## the gas-phase reaction Si2Cl6 + NH3 → SiCl3(NH2) + SiHCl3
transition-state theory on CCSD(T)//PBE0-D3(BJ) results
remark: not checked against measurements; the barrier from the reactants' complex may be much higher
common logarithm of the pseudo-unimolecular rate constant in s⁻¹ at 200 °C with the co-reactant at 100 Pa: -12.3
common logarithm of the pseudo-unimolecular rate constant in s⁻¹ at 300 °C with the co-reactant at 100 Pa: -9.6
common logarithm of the pseudo-unimolecular rate constant in s⁻¹ at 400 °C with the co-reactant at 100 Pa: -7.6